DFT results

The reaction [C4H10O2Si]H* + Ru(EtCp)2 → [C4H10O2Si]Ru(EtCp)* + EtCpH (Ru(EtCp)2 = bis(ethylcyclopentadienyl)ruthenium) at a full inhibitor layer of butyltrihydroxysilane (bound by Si(nBu)(OH)3 + H* → SiC4H11O2* + H2O; 2.8 per nm²), less one molecule per cell, on amorphous SiO2 with 4.1 OH/nm² (1.45 nm² cell, gas at 10 Pa) was studied in transition-state theory on HSE06-D3(BJ)//r2SCAN+rVV10 (remark: not checked against measurements; one patch of a glass that a learned potential made; the separated products may be too high; the slab has a lower form; with estimated vibrations), where its log10 of the rate constant of desorption of the gaseous product in s⁻¹ (250 °C) equals 7.1.

The reaction [C2H5O]* + MoCl5 → Cl* + [C2H5O]MoCl4 at a full inhibitor layer of ethanol (bound by EtOH + OH* → C2H5O* + H2O; 3.4 per nm²), less one molecule per cell, on a-WO3 with 4.1 OH/nm² (W native oxide model) (1.46 nm² cell) was studied in r2SCAN+rVV10 (remark: not checked against measurements; one patch of a glass that a learned potential made), where its reaction energy (from the separated reactants to the adsorbed products) equals -0.72 eV and its reaction energy (from the separated reactants to the separated products) equals 0.07 eV.

The reaction O-H* + SiMe3(NMe2) → O-SiMe3* + HNMe2 (SiMe3(NMe2) = (dimethylamino)trimethylsilane) on aminated m-HfO2(001) with 3.8 bridging NH2/nm² and 3.8 bridging OH/nm² (1.06 nm² cell) was studied in r2SCAN+rVV10 (remark: this method missed its lab check on barriers; an approximate top, which may be no true saddle; the slab has a lower form), where its activation barrier (from the adsorbed state) equals 1.89 eV and its transition-state energy (relative to the separated reactants) equals 1.16 eV.

The reaction C4H3S* + H2 → thiophene + H* at a full inhibitor layer of thiophene (bound by thiophene → C4H3S* + ½ H2; 3.9 per nm²) on bare TiN(100) (1.78 nm² cell, gas at 10 Pa) was studied in transition-state theory on r2SCAN+rVV10 (remark: this method missed its lab check on layers' densities and losses; other bonds change too), where its log10 of the net rate per site in s⁻¹, ignoring competing reactions (150 °C) equals -3.0, its log10 of the net rate per site in s⁻¹, ignoring competing reactions (250 °C) equals -2.0, its log10 of the net rate per site in s⁻¹, ignoring competing reactions (350 °C) equals -1.3 and its log10 of the net rate per site in s⁻¹, ignoring competing reactions (450 °C) equals -0.8.

Within transition-state theory on rev-vdW-DF2//r2SCAN+rVV10, the reaction Hf(NMe2)4 → Hf(NMe2)3* + NMe2* (Hf(NMe2)4 = tetrakis(dimethylamido)hafnium) at a full inhibitor layer of aniline (bound by aniline → C6H6N* + ½ H2; 3.9 per nm²), less one molecule per cell, on bare cubic TaN(100), distorted (1.54 nm² cell, gas at 10 Pa) (remark: not checked against measurements; a structure isn't fully relaxed; an upper limit; from a constrained structure, not a true saddle; its electronic state is in doubt; the final products' energy is unknown; the ideal slab's distortion is peculiar to this cell; the true top may be higher; with estimated vibrations) is found to have a log10 of the net rate per site in s⁻¹, ignoring competing reactions (150 °C) of -37.7, a log10 of the net rate per site in s⁻¹, ignoring competing reactions (250 °C) of -31.8 and a log10 of the net rate per site in s⁻¹, ignoring competing reactions (350 °C) of -27.8.

Within rev-vdW-DF2//r2SCAN+rVV10, AlCl3 adsorbed on bare Mo(110) (1.12 nm² cell) (remark: this method missed its lab check on desorption) is found to have a molecular adsorption energy (negative if bound) of -2.67 eV.

Within transition-state theory on optB88-vdW//r2SCAN+rVV10, the reaction Co(CO)3(NO) → Co(CO)2(NO)* + CO* on clean Ru(0001) surface (1.01 nm² cell, gas at 10 Pa) (remark: r2SCAN+rVV10 missed its lab check on sticking probabilities; the product can fall back, so it assumes a further step that takes 1 s; the saddle may be that of another motion) is found to have a log10 of the net rate per site in s⁻¹, ignoring competing reactions (150 °C) of 3.3, a log10 of the net rate per site in s⁻¹, ignoring competing reactions (250 °C) of 3.0, a log10 of the net rate per site in s⁻¹, ignoring competing reactions (350 °C) of 2.7 and a log10 of the net rate per site in s⁻¹, ignoring competing reactions (450 °C) of 2.5.

Within r2SCAN+rVV10, H2O adsorbed on a full inhibitor layer of acetic acid (bound by AcOH → C2H3O2* + ½ H2; 6.8 per nm²) on bare Co(0001) (1.47 nm² cell) is found to have a change in the cell's dipole moment on adsorption (positive if its positive end points outward) of -0.24 e Å, a change in work function on adsorption of 0.29 eV, a zero-point correction to the adsorption energy of 0.12 eV and a harmonic entropy of adsorption (250 °C, 1 bar) of -152 J/(mol K).

Dicarbonyl(cyclopentadienyl)cobalt adsorbed on a full inhibitor layer of acetylacetone (enol) (bound by Hacac → C5H7O2* + ½ H2; 2.7 per nm²), less one molecule per cell, on clean Cu(111) surface (1.48 nm² cell) was studied in transition-state theory on r2SCAN+rVV10 (remark: not checked against measurements; the inhibitors move aside, over an unknown barrier; with estimated vibrations), where its Arrhenius activation energy of molecular desorption (250 °C) equals 1.23 eV, its log10 of the prefactor of molecular desorption in s⁻¹ (250 °C) equals 17.7, its log10 of the rate constant of molecular desorption in s⁻¹ (150 °C) equals 3.0, its log10 of the rate constant of molecular desorption in s⁻¹ (250 °C) equals 5.8 and its log10 of the rate constant of molecular desorption in s⁻¹ (350 °C) equals 7.7.

The reaction [C6H5O]* + MoCl5 → Cl* + [C6H5O]MoCl4 at a full inhibitor layer of phenol (bound by phenol → C6H5O* + H*; 1.7 per nm²) on amorphous Si3N4 with surface densities of 4.3 NH2 and 4.3 NH per nm² (1.16 nm² cell) was studied in HSE06-D3(BJ)//r2SCAN+rVV10 (remark: not checked against measurements; from a constrained structure, not a true saddle; its edge-sharing tetrahedra may be unusually reactive; its electronic state is in doubt; one patch of a glass that a learned potential made; the slab has a lower form), where its transition-state energy (relative to the separated reactants) equals 0.44 eV and its activation barrier (from the adsorbed state) equals 2.18 eV.

Within transition-state theory on r2SCAN+rVV10, the reaction MoCp2H2 → C10H11Mo* + H* (by C-H scission; MoCp2H2 = bis(cyclopentadienyl)dihydridomolybdenum) at a full inhibitor layer of butanethiol (bound by BuSH → C4H9S* + ½ H2; 6.1 per nm²) on clean W(110) surface (1.48 nm² cell, gas at 10 Pa) (remark: not checked against measurements; from a constrained structure, not a true saddle; with estimated vibrations) is found to have a Arrhenius activation energy of the reaction from the adsorbed state (250 °C) of 5.72 eV, a log10 of the prefactor of the reaction from the adsorbed state in s⁻¹ (250 °C) of 12.2, a log10 of the rate constant of the reaction from the adsorbed state in s⁻¹ (250 °C) of -42.9 and a log10 of the reaction probability per collision (250 °C) of -57.6.

The reaction C6H6N* + H2 → aniline + H* at a full inhibitor layer of aniline (bound by aniline + OH* → C6H6N* + H2O; 3.8 per nm²) on disordered RuO2/Ru(0001) with 3.8 OH nm⁻², a stand-in for ruthenium's native oxide (1.57 nm² cell) was studied in r2SCAN+rVV10 (remark: its electronic state is in doubt; one patch of a glass that a learned potential made), where its Bader charge of the reacting N atom at the transition state equals -1.12 e.

The initial uptake of tris(cyclopentadienyl)lanthanum with no inhibitor on adsorbate-free TiN(100) versus a-Si3N4 with coverages of 4.3 NH2 nm⁻² and 4.3 NH nm⁻² (precursor at 10 Pa) was studied in transition-state theory on rev-vdW-DF2//r2SCAN+rVV10 (no better than guessing on published processes) (remark: this method missed its lab check on sticking probabilities; first steps on ideal surfaces, not a film's selectivity; one patch of a glass that a learned potential made; the limits are for a further step that takes 1 s or no time; the slab has a lower form; this approach missed its lab check on selectivity; uptake on TiN(100) may be too high), where its lower limit of log10 of the uptake rate on TiN(100) over that on Si3N4 (150 °C) equals -6.1, its lower limit of log10 of the uptake rate on TiN(100) over that on Si3N4 (250 °C) equals -5.1, its lower limit of log10 of the uptake rate on TiN(100) over that on Si3N4 (350 °C) equals -4.2, its upper limit of log10 of the uptake rate on TiN(100) over that on Si3N4 (150 °C) equals 0.2, its upper limit of log10 of the uptake rate on TiN(100) over that on Si3N4 (250 °C) equals 0.8 and its upper limit of log10 of the uptake rate on TiN(100) over that on Si3N4 (350 °C) equals 1.1.

Within ωB97M-V//r2SCAN+rVV10, the reaction Si-H* + Ru(dmbd)(CO)3 → Si-Ru(CO)3(dmbd·H)* (Ru(dmbd)(CO)3 = tricarbonyl(2,3-dimethylbutadiene)ruthenium) on (110) face of silicon in which every outermost atom carries one hydrogen atom (1.25 nm² cell) (remark: not checked against measurements) is found to have a reaction energy (from the separated reactants to the adsorbed products) of 0.30 eV.

The reaction C10H23OSi* + H2 → C10H24OSi + H* at a full inhibitor layer of (dimethylamino)dimethyl(octyl)silane (bound by SiMe2(nOct)(NMe2) + H* → SiC10H23* + C2H7N; 2.7 per nm²) on amorphous Al2O3 with 7.2 OH/nm² (1.11 nm² cell) was studied in HSE06-D3(BJ)//r2SCAN+rVV10 (remark: r2SCAN+rVV10 missed its lab check on layers' densities and losses; crowded by its periodic images; includes a surface proton's move; one patch of a glass that a learned potential made; the slab has a lower form), where its activation barrier (from the adsorbed state) equals 1.80 eV.

Within r2SCAN+rVV10, H2 adsorbed on wurtzite CoO(0001) with 5.7 bridging OH per nm² (a model of cobalt's native oxide), carrying the product of O-H* + RuCpEt(CO)2 → O-RuEt(CO)2* + CpH (1.40 nm² cell) is found to have a shortest distance from the molecule's H to the surface's Co of 2.71 Å and a net Bader charge of the adsorbed molecule of -0.01 e.